InGaZnO4 quenched into the amorphous state at 270 K ps⁻¹, O atom (bonded to 2 In and 1 Zn at 1.87 to 2.10 Å), defect-free, quenched sample 4
functional: LAK on r2SCAN geometries
remark: such values missed their lab check; a learned potential made the glass
¹⁷O quadrupolar coupling constant C_Q: 3.32 MHz

amorphous indium gallium zinc oxide with an atomic ratio of In:Ga:Zn = 5:1:6, O atom (bonded to 2 In and 2 Zn; 3.94 Å from the defect) at interstitial H (charge -1; as H on metal; nearest metals In at 1.9 Å, Zn at 1.9 Å, Zn at 2.4 Å, In at 2.5 Å and Ga at 3.2 Å)
functional: LAK on r2SCAN geometries
remark: such values missed their lab check; a learned potential made the glass; usually not the lowest form at this charge
¹⁷O quadrupolar coupling constant C_Q: -2.84 MHz

amorphous indium gallium zinc oxide with an atomic ratio of In:Ga:Zn = 1:3:2, O atom (bonded to 1 In and 2 Ga; 3.91 Å from the defect) at interstitial H (charge +1; as a hydroxyl; nearest metals Zn at 2.2 Å, Zn at 2.4 Å, Ga at 2.4 Å, Zn at 2.5 Å and Zn at 2.5 Å)
functional: HSE06 on r2SCAN geometries
remark: such values missed their lab check; a learned potential made the glass
¹⁷O quadrupolar coupling constant C_Q: 5.37 MHz

a-InGaO (In:Ga = 1:2), O atom (bonded to 3 Ga; 2.50 Å from the defect) at an O vacancy holding two H (charge 0; as two H on metals; the missing O was bonded to 4 Ga; nearest metals Ga at 1.6 Å, Ga at 2.1 Å, Ga at 2.3 Å, Ga at 2.3 Å and Ga at 3.2 Å)
functional: LAK on r2SCAN geometries
remark: such values missed their lab check; a learned potential made the glass
¹⁷O quadrupolar coupling constant C_Q: 5.62 MHz

amorphous In-Ga-Zn oxide (In:Ga:Zn = 3:1:2), O atom (bonded to 2 In and 2 Zn; 2.73 Å from the defect) at an O vacancy holding one H (charge +1; as H on metal; the missing O was bonded to 4 In; nearest metals In at 2.0 Å, In at 2.3 Å, In at 2.4 Å, In at 2.4 Å and In at 3.4 Å)
functional: LAK on r2SCAN geometries
remark: such values missed their lab check; a learned potential made the glass; the structure isn't a minimum in HSE06; includes a lasting rearrangement of the glass
¹⁷O quadrupolar coupling constant C_Q: -1.50 MHz

amorphous indium gallium zinc oxide with an atomic ratio of In:Ga:Zn = 4:2:3, O atom (bonded to 2 Ga and 1 Zn; 2.84 Å from the defect) at interstitial H (charge +1; as a hydroxyl; nearest metals Zn at 2.4 Å, In at 2.5 Å, Zn at 2.6 Å, In at 2.7 Å and Ga at 3.0 Å)
functional: r2SCAN meta-GGA
remark: such values missed their lab check; a learned potential made the glass
¹⁷O quadrupolar coupling constant C_Q: 5.31 MHz
ηQ: 0.69

amorphous indium gallium zinc oxide with an atomic ratio of In:Ga:Zn = 1:2:1, O atom (bonded to 2 In and 2 Zn at 1.96 to 2.19 Å), defect-free, quenched sample 3
functional: LAK on r2SCAN geometries
remark: such values missed their lab check; a learned potential made the glass; the sign means little, as η is near 1
¹⁷O quadrupolar coupling constant C_Q: 1.43 MHz

amorphous indium gallium zinc oxide with an atomic ratio of In:Ga:Zn = 2:1:1, O atom (neighbours Zn at 2.05 Å (which has 4 O), In at 2.15 Å (6 O), In at 2.17 Å (6 O), In at 2.20 Å (3 O); 3.39 Å from the defect) at an O vacancy (charge 0; the missing O was bonded to 1 In and 2 Ga; nearest metals In at 1.5 Å, Ga at 1.7 Å, Ga at 2.8 Å, Zn at 3.2 Å and Zn at 3.3 Å)
functional: r2SCAN meta-GGA
remark: such values missed their lab check; a learned potential made the glass
¹⁷O quadrupolar coupling constant C_Q: 2.70 MHz
ηQ: 0.69

amorphous indium gallium zinc oxide with an atomic ratio of In:Ga:Zn = 2:3:1, O atom (bonded to 1 In, 2 Ga and 1 Zn; 3.40 Å from the defect) at interstitial H (charge +1; as a hydroxyl; nearest metals Ga at 2.6 Å, In at 2.6 Å, Ga at 2.7 Å, In at 2.8 Å and In at 3.0 Å)
functional: r2SCAN meta-GGA
remark: such values missed their lab check; a learned potential made the glass
¹⁷O quadrupolar coupling constant C_Q: 3.27 MHz
ηQ: 0.65

a-InGaO (In:Ga = 3:1), O atom (bonded to 2 In and 1 Ga; 2.73 Å from the defect) at an O vacancy holding one H (charge -1; as H on metal; the missing O was bonded to 2 In and 2 Ga; nearest metals Ga at 2.0 Å, In at 2.2 Å, In at 2.4 Å, Ga at 2.5 Å and Ga at 3.3 Å)
functional: LAK on r2SCAN geometries
remark: such values missed their lab check; a learned potential made the glass; it may ionize in a larger cell; metals trap two of the electrons, and in HSE06 such forms are almost never as stable as charge +1; includes a lasting rearrangement of the glass
¹⁷O quadrupolar coupling constant C_Q: 4.43 MHz

amorphous In-Ga-Zn oxide (In:Ga:Zn = 2:2:1), O atom (bonded to 2 In, 1 Ga and 1 Zn at 1.89 to 2.30 Å), defect-free, quenched sample 5
functional: LAK on r2SCAN geometries
remark: such values missed their lab check; a learned potential made the glass; the sign means little, as η is near 1
¹⁷O quadrupolar coupling constant C_Q: 2.27 MHz

amorphous indium gallium zinc oxide with an atomic ratio of In:Ga:Zn = 1:1:2, O atom (bonded to 2 In and 1 Zn; to 2 In and 2 Zn without the defect; 3.64 Å from the defect) at an O vacancy (charge +2; the missing O was bonded to 2 Ga and 1 Zn; nearest metals Ga at 1.7 Å, Zn at 1.9 Å, Ga at 1.9 Å, Zn at 3.3 Å and In at 3.3 Å)
functional: r2SCAN meta-GGA
remark: such values missed their lab check; a learned potential made the glass; the structure isn't a minimum in HSE06; includes a lasting rearrangement of the glass
¹⁷O quadrupolar coupling constant C_Q: 3.85 MHz
ηQ: 0.67

amorphous Ga2O3, O atom (bonded to 3 Ga at 1.80 to 2.03 Å), defect-free, quenched sample 1
functional: LAK on r2SCAN geometries
remark: such values missed their lab check; a learned potential made the glass; the sign means little, as η is near 1
¹⁷O quadrupolar coupling constant C_Q: -2.91 MHz

amorphous In-Ga-Zn oxide (In:Ga:Zn = 10:1:1), O atom (bonded to 4 In; 2.85 Å from the defect) at interstitial H (charge -1; as H on metal; nearest metals In at 1.9 Å, In at 2.2 Å, In at 2.5 Å, In at 3.4 Å and In at 3.6 Å)
functional: LAK on r2SCAN geometries
remark: such values missed their lab check; a learned potential made the glass; usually not the lowest form at this charge; includes a lasting rearrangement of the glass
¹⁷O quadrupolar coupling constant C_Q: 2.54 MHz